Within DFT (r2SCAN), monoclinic Mn$_2$PCl (Cm) (remark: doubtful: it includes the strain energy of another functional's geometry) is found to have a formation energy of -0.23 eV per atom.

GeTi3C3Sn (P3m1) was studied in rVV10, where its formation energy equals -0.05 eV per atom.

hexagonal WAs (P6$_3$mc) was studied in DFT (r2SCAN), where its formation energy equals 0.50 eV per atom.

Within TPSS, hexagonal Na$_2$SeO (P6$_3$mc) (remark: doubtful: it includes the strain energy of another functional's geometry) is found to have a formation energy of -0.90 eV per atom.

Within rVV10, CdI2 (R-3m) is found to have a formation energy of -0.91 eV per atom. Experimentally, CdI2 (hexagonal) has a formation enthalpy of -203.3 kJ/mol (298 K).

Within DFT (r2SCAN), Ta5V3N8 (Fmm2) is found to have a formation energy of -1.32 eV per atom.

Within DFT (PBEsol), a two-dimensional crystal of WMoSeTe$_3$ (remark: doubtful) is found to have a formation energy of -0.29 eV per atom.

rhombohedral Hf$_2$NO (R-3m) was studied in MACE-MPA-0 (machine-learned potential), where its formation energy equals -2.11 eV per atom.

tetragonal TiCo$_3$ (I4/mmm) was studied in DFT (PBEsol) (remark: doubtful: it includes the strain energy of another functional's geometry), where its formation energy equals -0.20 eV per atom.

orthorhombic KBiHf$_2$O$_6$ (Amm2) was studied in DFT (PBEsol), where its formation energy equals -2.70 eV per atom.

trigonal SrCd$_2$Sb$_2$ (P-3m1) was studied in PET-OMat-S (machine-learned potential), where its formation energy equals -0.50 eV per atom.

orthorhombic ScB$_7$N$_8$ (Imm2) was studied in DFT-LDA (remark: doubtful: it includes the strain energy of another functional's geometry), where its formation energy equals -0.99 eV per atom.

Within DFT (r2SCAN), Cu2InAlO4 (P-3m1) (remark: doubtful: it includes the strain energy of another functional's geometry) is found to have a formation energy of -1.72 eV per atom.

Within PBE+D2, SnSiSe2F2 (Pmn21) (remark: doubtful: it includes the strain energy of another functional's geometry) is found to have a formation energy of -1.32 eV per atom.

Within DFT (PBEsol), orthorhombic Cs$_3$TaNb$_2$O$_9$ (Cmmm) is found to have a formation energy of -2.44 eV per atom.

AlB3N2Sb2 (Cm) was studied in DFT (r2SCAN), where its formation energy equals 0.13 eV per atom.

trigonal CdZnSSe (P3m1) was studied in DFT (PBEsol), where its formation energy equals -0.65 eV per atom.

Within r2SCAN+rVV10, magnesite (MgCO$_3$) is found to have a formation energy of -2.27 eV per atom. Measurements on it find a formation enthalpy of -1095.8 kJ/mol (magnesite, 298.15 K).

tetragonal RuNiIrAl$_2$ (I4mm) was studied in MACE-MPA-0 (machine-learned potential) (remark: doubtful: it relaxed to a cell whose proportions differ from the given one's by over 8%), where its formation energy equals -0.25 eV per atom.

cubic FeSiAs (F-43m) was studied in DFT (PBEsol), where its formation energy equals -0.16 eV per atom.

Within DFT (PBEsol), wurtzite SiGe (P6$_3$mc) is found to have a formation energy of 0.04 eV per atom.

orthorhombic In$_4$As$_3$Sb (Amm2) was studied in PET-OMat-S (machine-learned potential), where its formation energy equals -0.19 eV per atom.

orthorhombic Fe$_2$AgCo (Cmmm) was studied in DFT (PBEsol), where its formation energy equals 0.25 eV per atom.

Within PBE+D3(BJ), monoclinic Li$_2$ZnGeO$_4$ (C2/m) is found to have a formation energy of -1.82 eV per atom.

monoclinic ZrSi$_7$C$_5$Ge$_3$ (Pm) was studied in LAK (remark: doubtful: it includes the strain energy of another functional's geometry), where its formation energy equals 0.19 eV per atom.

Within PBE+U, monoclinic CaCrF$_5$ (C2/c) is found to have a formation energy of -3.58 eV per atom.

trigonal In$_2$GaAs$_3$ (P3m1) was studied in PET-OMat-S (machine-learned potential), where its formation energy equals -0.24 eV per atom.

tetragonal W$_6$PtPd (P4/mmm) was studied in PET-OMat-S (machine-learned potential), where its formation energy equals 0.10 eV per atom.

trigonal InAlNSb (P3m1) was studied in DFT (PBEsol), where its formation energy equals -0.01 eV per atom.

β-quartz GeO$_2$ was studied in DFT (PBEsol), where its formation energy equals -1.55 eV per atom. In experiments on GeO2 (hexagonal, P3121), the formation enthalpy is -132.6 kcal/mol.

Mo2SSe3 (P-6m2) was studied in optB88-vdW (remark: doubtful: it includes the strain energy of another functional's geometry), where its formation energy equals -0.75 eV per atom.

WCo3Si8 (Cmmm) was studied in PET-OMat-S (machine-learned potential), where its formation energy equals -0.22 eV per atom.